{"compound": "Sn5PbO8", "space_group": "P2/m", "method": "PBEsol", "energy of mixing from Pb3O4 and Sn3O4 in the Pbam structure [meV/atom]": 107.3}